YSc$_2$In$_3$N$_6$ (P-3m1); PET-OMat-S (machine-learned potential); Voigt–Reuss–Hill shear modulus 101.7 GPa; Hill-averaged Young's modulus 253.0 GPa; elastic stiffness coefficient c$_{11}$ 319.3 GPa; elastic stiffness coefficient c$_{12}$ 98.36 GPa; elastic stiffness coefficient c$_{13}$ 81.08 GPa; elastic stiffness coefficient c$_{33}$ 321.7 GPa
RuPdP (P4/nmm); MACE-MPA-0 (machine-learned potential); Voigt–Reuss–Hill shear modulus 41.44 GPa; Hill-averaged Young's modulus 113.3 GPa; elastic stiffness coefficient c$_{11}$ 200.3 GPa; elastic stiffness coefficient c$_{12}$ 97.50 GPa; elastic stiffness coefficient c$_{13}$ 102.5 GPa; elastic stiffness coefficient c$_{33}$ 298.6 GPa